Computed values

| compound | symmetry | case | functional | remark | relaxation energy (charge 0, from the geometry of charge -1) [eV] | Huang Rhys factor (charge 0, from the geometry of charge -1) | effective phonon energy (charge 0, along the 0/-1 configuration coordinate) [meV] | relaxation energy (charge -1, from the geometry of charge 0) [eV] | Huang Rhys factor (charge -1, from the geometry of charge 0) | effective phonon energy (charge -1, along the 0/-1 configuration coordinate) [meV] |
|---|---|---|---|---|---|---|---|---|---|---|
| C | Fd-3m, #227 | substitutional selenium (SeC), net spin moment: 0 μB for charge 0, 1 μB for charge -1, metastable defect configuration for charge 0 | HSE06 hybrid DFT | such values missed their lab check | 0.21 | 3.3 | 65 | 0.19 | 3.1 | 61 |